First-principles data

Q: What does r²SCAN give for B6C (R-3m)?
A: The √⟨u_c²⟩ of B at 298 K is 0.061 Å, the rms displacement of B perpendicular to c at 298 K is 0.058 Å, the √⟨u_c²⟩ of C at 298 K is 0.063 Å and the rms displacement of C perpendicular to c at 298 K is 0.052 Å.

Task: estimate the r²SCAN+rVV10 result for MgInGaTe₄ (#82).
Answer: √⟨u_c²⟩ of Mg at 298 K 0.145 Å, rms displacement of Mg perpendicular to c at 298 K 0.132 Å, √⟨u_c²⟩ of In at 298 K 0.120 Å, rms displacement of In perpendicular to c at 298 K 0.132 Å, √⟨u_c²⟩ of Ga at 298 K 0.119 Å and rms displacement of Ga perpendicular to c at 298 K 0.121 Å

Task: estimate the r²SCAN result for La₃WO₆Cl₃ (#176).
Answer: √⟨u_c²⟩ of La at 298 K 0.073 Å, rms displacement of La perpendicular to c at 298 K 0.074 Å, √⟨u_c²⟩ of W at 298 K 0.058 Å, rms displacement of W perpendicular to c at 298 K 0.059 Å, √⟨u_c²⟩ of O at 298 K 0.079 Å and rms displacement of O perpendicular to c at 298 K 0.083 Å

Q: What does r²SCAN give for MgRh₆As₄ (#187)?
A: The √⟨u_c²⟩ of Mg at 298 K is 0.119 Å, the rms displacement of Mg perpendicular to c at 298 K is 0.130 Å, the √⟨u_c²⟩ of Rh at 298 K is 0.083 Å, the rms displacement of Rh perpendicular to c at 298 K is 0.076 Å, the √⟨u_c²⟩ of As at 298 K is 0.071 Å and the rms displacement of As perpendicular to c at 298 K is 0.070 Å.